Computed values

formula	symmetry	method	volume [Å³ per atom]
PbSrHf2O6	Fm-3m	SevenNet-l3i5+D3(BJ) (machine-learned potential)	14.1